Relaxed structures from a DFT study of S on Te's site at the Cd core of the 30° Shockley partial in CdTe (F-43m)

They can include metastable forms and reference structures, such as a clean host or a free molecule. Learned potentials proposed many of the starting structures, and made any amorphous part.

The defect in the dipole's cell (Cd288STe287), relaxed in r2SCAN:
576
Lattice="24.8616 -22.7179 1.0841 23.4425 22.7179 -1.3517 0 0 18.5481" pbc="T T T"
Cd 33.185 11.864 -0.672
Te 30.523 10.884 -0.553
Cd 17.083 11.761 -0.553
Te 17.119 14.627 -0.551
Te 19.814 7.058 -0.491
Te 27.892 7.087 -0.457
Cd 22.489 7.999 -0.451
Cd 30.548 8.06 -0.529
Te 22.479 10.845 -0.489
Cd 25.156 11.8 -0.49
Te 25.173 14.64 -0.464
Cd 19.813 15.557 -0.473
Cd 27.853 15.61 -0.507
Cd 27.969 4.257 -0.362
Te 19.873 18.41 -0.391
Te 27.895 18.443 -0.421
Cd 22.572 19.373 -0.372
Te 30.896 -0.502 -0.126
Cd 17.45 0.374 -0.056
Cd 25.524 0.469 -0.138
Cd 33.505 0.521 -0.114
Te 20.361 -4.252 0.127
Cd 23.019 -3.311 0.06
Cd 31.111 -3.342 0.11
Te 36.607 -4.197 0.199
Te 17.77 -8.039 0.345
Cd 36.596 -7.087 0.324
Cd 15.047 -3.248 0.344
Cd 12.42 -7.078 0.613
Cd 39.293 -3.321 0.611
Te 9.743 -8.041 0.729
Te 12.402 -4.283 0.689
Cd 7.137 -3.287 0.848
Te 47.575 -0.499 0.857
Te 39.507 -0.418 0.915
Cd 44.93 0.47 0.918
Te 7.23 -0.453 0.966
Cd 4.595 0.498 1.088
Te 4.864 3.332 1.327
Cd 7.589 4.251 1.337
Cd 39.719 4.324 1.344
Te 7.652 7.106 1.441
Te 39.889 7.13 1.406
Cd 37.234 1.029 1.575
Te 13.118 3.178 1.617
S 37.242 3.525 1.606
Cd 10.37 7.979 1.553
Cd 34.546 8.135 1.623
Te 34.537 10.939 1.642
Cd 13.068 11.79 1.64
Te 15.762 7.036 1.733
Cd 15.778 4.167 1.783
Te 31.908 7.114 1.783
Cd 18.441 7.976 1.82
Te 18.442 10.836 1.771
Te 26.507 10.865 1.828
Cd 21.124 11.775 1.827
Cd 29.177 11.832 1.77
Te 21.153 14.625 1.846
Te 29.183 14.661 1.805
Te 21.272 3.302 1.936
Cd 31.943 4.292 1.876
Te 23.862 7.079 1.875
Cd 26.53 8.029 1.86
Cd 23.838 15.581 1.858
Te 23.891 18.424 1.941
Cd 26.579 19.4 1.906
Cd 13.594 0.306 1.987
Te 29.32 3.294 1.967
Cd 23.938 4.239 1.969
Te 26.881 -0.491 2.19
Te 34.954 -0.412 2.208
Cd 21.513 0.473 2.173
Cd 29.527 0.469 2.172
Te 18.877 -0.486 2.257
Cd 24.383 -18.444 2.443
Te 24.385 -4.26 2.383
Te 32.528 -4.228 2.441
Cd 27.053 -3.326 2.373
Te 21.692 -19.42 2.518
Te 24.466 -15.608 2.528
Cd 27.155 -14.655 2.501
Te 27.179 -11.811 2.524
Cd 29.867 -10.875 2.539
Te 21.781 -8.04 2.542
Te 29.865 -8.021 2.494
Cd 24.451 -7.096 2.484
Cd 32.552 -7.098 2.549
Cd 19.011 -3.309 2.452
Cd 35.217 -3.306 2.486
Cd 19.14 -14.653 2.622
Te 35.244 -11.866 2.621
Cd 21.808 -10.87 2.568
Te 16.374 -4.287 2.628
Te 19.133 -11.829 2.665
Te 37.944 -8.049 2.654
Cd 16.425 -7.096 2.672
Cd 13.776 -10.851 2.849
Cd 40.637 -7.134 2.84
Te 13.758 -8.043 2.914
Te 40.682 -4.26 2.907
Cd 43.405 -3.362 3.012
Cd 11.125 -3.281 3.035
Cd 8.416 -7.083 3.058
Te 8.441 -4.264 3.148
Te 43.57 -0.511 3.223
Cd 40.96 0.514 3.236
Te 11.188 -0.477 3.33
Cd 8.577 0.531 3.266
Te 3.258 -0.476 3.399
Cd 0.611 0.48 3.451
Te 41.098 3.323 3.597
Te 8.945 3.342 3.663
Cd 35.976 4.348 3.746
Cd 38.587 8.121 3.732
Cd 11.717 4.175 3.865
Te 11.699 7.045 3.895
Te 35.925 7.15 3.894
Cd 14.397 7.953 4.048
Te 14.405 10.831 3.972
Cd 33.185 11.867 3.973
Te 17.215 3.281 4.146
Cd 30.548 8.061 4.1
Te 22.48 10.851 4.149
Te 30.523 10.886 4.084
Cd 17.088 11.771 4.084
Cd 25.157 11.803 4.149
Te 17.116 14.636 4.078
Cd 27.853 15.612 4.132
Te 33.364 3.339 4.161
Cd 19.883 4.222 4.244
Te 19.818 7.07 4.152
Te 27.892 7.088 4.179
Cd 22.494 8.006 4.191
Te 25.174 14.642 4.174
Cd 19.813 15.558 4.164
Te 19.871 18.411 4.244
Te 27.896 18.445 4.214
Te 25.314 3.299 4.3
Cd 27.965 4.257 4.279
Cd 22.57 19.374 4.266
Te 14.905 -0.506 4.497
Te 22.878 -0.48 4.501
Te 30.887 -0.5 4.504
Cd 25.527 0.47 4.496
Cd 33.489 0.536 4.495
Cd 17.526 0.47 4.579
Cd 28.398 -18.446 4.734
Te 28.431 -4.259 4.701
Cd 23.027 -3.311 4.696
Cd 31.108 -3.341 4.742
Te 25.696 -19.404 4.755
Cd 20.357 -18.44 4.82
Te 28.484 -15.601 4.816
Cd 23.138 -14.654 4.849
Cd 31.187 -14.674 4.847
Cd 25.829 -10.874 4.84
Te 25.81 -8.034 4.805
Cd 28.488 -7.105 4.804
Te 20.373 -4.262 4.769
Te 36.621 -4.203 4.838
Te 20.454 -15.614 4.931
Te 23.148 -11.82 4.882
Te 31.211 -11.819 4.86
Cd 33.912 -10.918 4.938
Te 33.914 -8.044 4.874
Cd 20.436 -7.086 4.864
Cd 15.029 -3.284 4.945
Cd 17.806 -10.863 4.992
Te 17.774 -8.048 4.984
Cd 36.595 -7.092 4.955
Te 15.125 -11.791 5.154
Cd 39.332 -3.39 5.249
Cd 12.422 -7.088 5.25
Te 12.397 -4.284 5.349
Te 9.741 -8.037 5.371
Cd 7.14 -3.291 5.478
Te 47.569 -0.497 5.493
Te 7.245 -0.456 5.59
Te 39.601 -0.516 5.56
Cd 44.924 0.471 5.553
Cd 4.607 0.498 5.723
Cd 12.496 0.3 5.83
Te 4.873 3.332 5.962
Cd 7.604 4.245 5.995
Cd 39.935 4.37 5.973
Te 39.925 7.174 6.04
Te 7.655 7.101 6.086
Cd 37.237 0.743 6.201
Te 13.034 3.168 6.184
Te 37.232 3.499 6.183
Cd 10.378 7.958 6.235
Cd 34.563 8.084 6.23
Te 34.546 10.901 6.265
Cd 13.061 11.79 6.278
Cd 15.746 4.073 6.442
Te 15.739 6.972 6.375
Te 31.912 7.112 6.412
Te 18.431 10.817 6.407
Cd 29.176 11.828 6.41
Te 29.179 14.656 6.444
Cd 31.981 4.294 6.475
Te 23.867 7.079 6.513
Cd 18.408 7.951 6.46
Cd 26.535 8.029 6.498
Te 26.506 10.864 6.466
Cd 21.114 11.764 6.466
Te 21.148 14.617 6.482
Cd 23.833 15.577 6.496
Cd 26.581 19.397 6.544
Te 21.28 3.301 6.579
Te 29.347 3.299 6.591
Cd 23.943 4.24 6.61
Te 23.891 18.421 6.577
Te 26.883 -0.487 6.827
Te 34.866 -0.504 6.829
Cd 21.522 0.47 6.807
Cd 29.529 0.473 6.809
Te 18.886 -0.48 6.89
Te 24.389 -4.254 7.022
Cd 27.057 -3.321 7.01
Te 21.668 -19.416 7.13
Cd 24.363 -18.449 7.07
Cd 27.148 -14.661 7.134
Te 29.85 -8.037 7.129
Cd 24.457 -7.089 7.121
Te 32.496 -4.267 7.075
Cd 35.185 -3.371 7.122
Cd 18.995 -3.308 7.071
Te 24.459 -15.612 7.161
Te 27.171 -11.817 7.158
Cd 21.824 -10.855 7.207
Cd 29.859 -10.888 7.173
Te 21.787 -8.028 7.184
Cd 32.537 -7.129 7.181
Cd 19.169 -14.619 7.263
Te 35.243 -11.881 7.268
Te 19.148 -11.803 7.306
Te 37.94 -8.051 7.29
Cd 16.424 -7.084 7.299
Te 16.36 -4.279 7.258
Cd 13.774 -10.852 7.484
Cd 40.64 -7.162 7.487
Te 13.759 -8.045 7.552
Te 40.696 -4.294 7.566
Cd 8.411 -7.084 7.701
Cd 43.41 -3.369 7.653
Cd 11.085 -3.222 7.666
Te 8.426 -4.268 7.788
Te 43.59 -0.52 7.868
Cd 8.642 0.423 7.906
Cd 40.982 0.512 7.883
Te 3.262 -0.477 8.029
Cd 0.613 0.479 8.084
Te 11.233 -0.491 8.157
Te 8.925 3.279 8.312
Te 41.17 3.316 8.27
Cd 38.597 8.119 8.372
Cd 11.699 4.031 8.523
Te 11.706 6.949 8.548
Cd 35.871 4.4 8.553
Te 35.915 7.196 8.559
Te 14.398 10.817 8.604
Cd 33.196 11.847 8.594
Cd 14.376 7.939 8.671
Cd 30.555 8.054 8.739
Te 30.529 10.879 8.719
Cd 17.083 11.754 8.721
Te 17.118 14.618 8.725
Te 17.204 3.23 8.791
Te 33.298 3.315 8.82
Te 19.814 7.059 8.784
Te 27.899 7.084 8.816
Cd 22.49 7.999 8.826
Te 22.478 10.846 8.786
Cd 25.155 11.8 8.787
Te 25.171 14.64 8.812
Cd 19.811 15.553 8.802
Cd 27.851 15.609 8.769
Te 25.326 3.3 8.935
Cd 19.857 4.206 8.875
Cd 27.982 4.253 8.905
Te 19.875 18.405 8.886
Te 27.893 18.443 8.855
Cd 22.572 19.371 8.904
Te 14.866 -0.558 8.963
Te 22.875 -0.478 9.143
Te 30.88 -0.511 9.141
Cd 25.525 0.47 9.135
Cd 33.491 0.511 9.139
Cd 17.45 0.374 9.218
Te 28.425 -4.265 9.339
Cd 23.019 -3.309 9.332
Te 25.688 -19.403 9.382
Cd 28.392 -18.449 9.362
Te 28.478 -15.603 9.45
Te 25.809 -8.035 9.442
Cd 28.488 -7.11 9.443
Te 20.361 -4.25 9.4
Cd 31.103 -3.352 9.38
Cd 20.416 -18.437 9.478
Cd 23.15 -14.651 9.489
Cd 31.177 -14.672 9.48
Te 23.154 -11.818 9.521
Te 31.207 -11.818 9.496
Cd 25.834 -10.875 9.479
Te 33.911 -8.041 9.511
Cd 20.431 -7.074 9.502
Te 36.618 -4.213 9.476
Te 20.468 -15.61 9.57
Cd 17.805 -10.852 9.629
Cd 33.905 -10.908 9.57
Te 17.769 -8.036 9.618
Cd 36.597 -7.1 9.596
Cd 15.047 -3.249 9.617
Te 15.127 -11.789 9.79
Cd 12.42 -7.081 9.887
Cd 39.327 -3.389 9.884
Te 9.746 -8.055 10.001
Te 12.402 -4.285 9.963
Cd 7.136 -3.288 10.125
Te 47.583 -0.501 10.132
Te 7.228 -0.454 10.241
Te 39.59 -0.51 10.191
Cd 44.939 0.468 10.196
Cd 4.593 0.497 10.362
Te 4.857 3.332 10.599
Cd 7.584 4.249 10.611
Cd 39.939 4.376 10.607
Te 7.648 7.104 10.715
Te 39.93 7.178 10.681
Cd 37.234 0.76 10.846
Cd 10.367 7.974 10.827
Te 13.117 3.178 10.891
Te 37.237 3.515 10.901
Cd 34.553 8.112 10.895
Te 34.542 10.923 10.913
Cd 13.065 11.782 10.914
Te 15.76 7.036 11.008
Te 18.439 10.836 11.049
Cd 29.183 11.826 11.045
Cd 15.777 4.167 11.058
Cd 31.954 4.29 11.14
Te 23.867 7.078 11.149
Te 31.912 7.109 11.057
Cd 18.439 7.976 11.095
Cd 26.537 8.025 11.134
Te 26.511 10.861 11.101
Cd 21.122 11.774 11.102
Te 21.151 14.625 11.122
Te 29.185 14.655 11.078
Cd 23.836 15.581 11.134
Te 21.28 3.304 11.21
Te 29.327 3.292 11.24
Cd 23.949 4.238 11.245
Te 23.889 18.423 11.219
Cd 26.578 19.4 11.182
Cd 13.594 0.305 11.261
Cd 21.515 0.475 11.448
Cd 29.527 0.466 11.445
Te 18.879 -0.484 11.532
Te 26.88 -0.491 11.464
Te 34.871 -0.505 11.472
Cd 27.051 -3.325 11.646
Cd 24.391 -18.447 11.717
Te 24.384 -4.256 11.656
Te 32.495 -4.269 11.714
Cd 19.012 -3.308 11.726
Te 21.702 -19.421 11.79
Te 24.467 -15.61 11.802
Cd 27.156 -14.661 11.775
Te 27.175 -11.817 11.798
Cd 21.824 -10.855 11.842
Cd 29.863 -10.889 11.813
Te 21.785 -8.028 11.816
Te 29.85 -8.038 11.768
Cd 24.456 -7.09 11.758
Cd 32.538 -7.132 11.823
Cd 35.184 -3.374 11.758
Cd 19.176 -14.617 11.897
Te 35.241 -11.872 11.895
Te 19.147 -11.8 11.94
Te 37.942 -8.058 11.929
Cd 16.424 -7.096 11.946
Te 16.375 -4.287 11.901
Cd 13.777 -10.854 12.122
Cd 40.639 -7.161 12.125
Te 13.758 -8.045 12.188
Te 40.693 -4.292 12.202
Cd 8.421 -7.093 12.329
Cd 43.408 -3.369 12.291
Cd 11.124 -3.283 12.309
Te 8.443 -4.272 12.421
Te 43.587 -0.519 12.502
Cd 8.577 0.531 12.54
Cd 40.978 0.514 12.514
Te 11.187 -0.478 12.603
Te 3.258 -0.476 12.675
Cd 0.611 0.48 12.729
Te 8.943 3.342 12.936
Te 41.172 3.317 12.909
Cd 38.597 8.118 13.016
Cd 11.715 4.175 13.139
Te 11.698 7.045 13.17
Te 35.915 7.199 13.211
Te 14.404 10.83 13.249
Cd 33.195 11.853 13.248
Cd 35.874 4.404 13.274
Cd 14.395 7.952 13.322
Te 17.216 3.281 13.419
Te 19.819 7.07 13.426
Cd 30.557 8.053 13.382
Te 22.481 10.85 13.423
Te 30.529 10.879 13.359
Cd 17.086 11.769 13.364
Cd 25.159 11.802 13.42
Te 17.116 14.633 13.37
Te 25.175 14.641 13.447
Cd 19.812 15.558 13.442
Cd 27.854 15.611 13.403
Te 33.299 3.315 13.473
Cd 19.885 4.221 13.516
Te 27.9 7.083 13.456
Cd 22.496 8.005 13.463
Te 19.87 18.41 13.528
Te 27.897 18.444 13.487
Cd 22.568 19.374 13.544
Te 25.328 3.301 13.577
Cd 27.986 4.252 13.563
Te 14.906 -0.506 13.771
Te 22.882 -0.478 13.776
Te 30.878 -0.51 13.78
Cd 25.531 0.471 13.774
Cd 33.489 0.51 13.78
Cd 17.526 0.47 13.853
Te 25.693 -19.403 14.037
Cd 28.396 -18.448 14.011
Te 20.374 -4.259 14.044
Te 28.422 -4.265 13.976
Cd 23.029 -3.309 13.972
Cd 31.098 -3.35 14.015
Cd 20.418 -18.436 14.119
Te 28.483 -15.603 14.092
Cd 31.186 -14.678 14.123
Cd 23.15 -14.65 14.126
Te 31.21 -11.822 14.136
Cd 25.833 -10.874 14.116
Te 33.913 -8.052 14.15
Te 25.807 -8.035 14.08
Cd 20.437 -7.083 14.14
Cd 28.485 -7.109 14.08
Te 36.618 -4.212 14.112
Te 20.468 -15.608 14.207
Te 23.153 -11.816 14.157
Cd 33.912 -10.924 14.215
Cd 36.595 -7.099 14.231
Cd 15.03 -3.284 14.219
Cd 17.807 -10.858 14.268
Te 17.775 -8.043 14.259
Te 15.127 -11.79 14.429
Cd 12.423 -7.09 14.523
Cd 39.327 -3.384 14.521
Te 9.745 -8.048 14.644
Te 12.398 -4.285 14.622
Cd 7.141 -3.293 14.749
Te 39.592 -0.506 14.827
Te 47.57 -0.498 14.772
Cd 44.925 0.472 14.836
Te 7.246 -0.458 14.864
Cd 4.609 0.498 14.998
Cd 12.497 0.3 15.102
Te 4.875 3.332 15.238
Cd 39.943 4.367 15.248
Cd 7.605 4.246 15.27
Te 39.928 7.172 15.321
Te 7.656 7.102 15.362
Cd 37.237 0.755 15.497
Te 13.034 3.168 15.457
Cd 10.379 7.96 15.51
Te 37.246 3.509 15.614
Te 15.739 6.972 15.648
Cd 34.558 8.096 15.553
Te 34.545 10.911 15.559
Cd 13.062 11.795 15.554
Cd 15.746 4.073 15.714
Te 31.912 7.108 15.702
Cd 18.408 7.95 15.734
Te 18.433 10.816 15.685
Te 26.508 10.863 15.738
Cd 21.115 11.764 15.739
Cd 29.178 11.828 15.68
Te 29.181 14.655 15.715
Cd 31.994 4.29 15.812
Te 23.867 7.079 15.786
Cd 26.535 8.028 15.77
Te 21.15 14.617 15.758
Cd 23.835 15.577 15.769
Cd 26.583 19.397 15.817
Te 21.281 3.301 15.852
Te 29.355 3.299 15.891
Cd 23.944 4.24 15.88
Te 23.893 18.421 15.852
Te 26.887 -0.486 16.105
Te 34.866 -0.501 16.113
Cd 21.523 0.47 16.081
Cd 29.535 0.472 16.089
Te 18.887 -0.48 16.164
Te 24.39 -4.253 16.298
Te 32.491 -4.267 16.348
Cd 18.995 -3.307 16.347
Cd 27.058 -3.321 16.288
Te 21.678 -19.418 16.446
Cd 24.371 -18.448 16.361
Te 24.462 -15.611 16.44
Cd 27.151 -14.661 16.411
Te 27.172 -11.817 16.435
Cd 29.859 -10.888 16.448
Te 29.849 -8.037 16.404
Cd 24.458 -7.088 16.397
Cd 35.177 -3.368 16.387
Cd 19.171 -14.619 16.534
Te 35.245 -11.879 16.546
Cd 21.825 -10.855 16.481
Te 21.787 -8.027 16.459
Cd 32.536 -7.129 16.454
Te 16.361 -4.277 16.533
Te 19.149 -11.802 16.579
Te 37.94 -8.046 16.569
Cd 16.424 -7.082 16.576
Cd 13.774 -10.85 16.757
Te 13.76 -8.043 16.827
Cd 40.635 -7.138 16.769
Te 40.679 -4.266 16.856
Cd 43.399 -3.363 16.929
Cd 11.085 -3.222 16.939
Cd 8.412 -7.085 16.969
Te 8.427 -4.269 17.06
Te 43.57 -0.512 17.143
Cd 8.644 0.423 17.179
Cd 40.966 0.533 17.159
Te 3.263 -0.477 17.304
Te 11.234 -0.491 17.43
Cd 0.615 0.479 17.361
Te 8.927 3.279 17.586
Te 41.117 3.33 17.59
Cd 38.592 8.128 17.651
Cd 11.701 4.032 17.797
Te 11.708 6.951 17.822
Te 35.925 7.175 17.869
Cd 14.378 7.941 17.945
Te 14.4 10.82 17.879
Te 17.203 3.23 18.064
Te 33.361 3.329 18.145
Cd 19.856 4.206 18.146
Cd 35.968 4.38 18.051
Te 14.866 -0.557 18.238
Te 25.317 3.298 18.211
Te 22.875 -0.479 18.418
Cd 28.399 -18.447 18.64
Te 28.433 -4.26 18.615
Te 25.697 -19.404 18.667
Te 28.481 -15.601 18.727
Te 25.812 -8.034 18.718
Cd 28.49 -7.105 18.719
Cd 20.374 -18.438 18.775
Te 20.46 -15.612 18.846
Cd 23.144 -14.653 18.765
Cd 31.179 -14.668 18.756
Te 23.152 -11.819 18.796
Te 31.209 -11.813 18.772
Cd 25.832 -10.874 18.755
Cd 33.906 -10.9 18.846
Te 33.912 -8.031 18.787
Cd 20.432 -7.076 18.777
Cd 17.807 -10.854 18.905
Te 15.126 -11.785 19.065
